formula; space group; system; functional; remark; formation enthalpy [eV]
cubic Rb2OsF6; Fm-3m, No. 225; V_Os[0], 36-atom cell, μ_i = μ_i(pure element); PBEsol; -; 4.3
orthorhombic LiCaSb; Pnma, No. 62; Ca_i[0], 24-atom cell, μ_i = μ_i(pure element); PBEsol; doubtful; 2.8
LiAg3I4; I-42m; neutral Li-on-Ag antisite (site 1 of 2), 32-atom cell, from the pure elements; r2SCAN; -; -2.2
trigonal ordered Sn0.125Ge0.8125Si0.0625; P3m1, No. 156; Si_Ge[0] (site 12 of 13), 48-atom cell, μ_i = μ_i(pure element); MACE-MPA-0 (machine-learned potential); -; 0.1
monoclinic In4GaAl2As7; Cm, No. 8; V_As[0] (site 2 of 7), 42-atom cell, μ_i = μ_i(pure element); r2SCAN; doubtful; 3.1
orthorhombic V7Al; Cmmm, No. 65; v_V[0] (next to 2 Al and 6 V), Al-rich environment, 32 atoms per supercell; PBEsol; -; 2.6
hexagonal TaNb3C2N2; P-6m2, No. 187; V_Nb[0] (next to 3 C and 3 N), 32-atom cell, μ_i = μ_i(pure element); r2SCAN+SOC; -; 3.5
monoclinic RbAg3Se2; C2/m, No. 12; Ag_Se[0] (site 1 of 2), 36-atom cell, μ_i = μ_i(pure element); r2SCAN; -; 2.4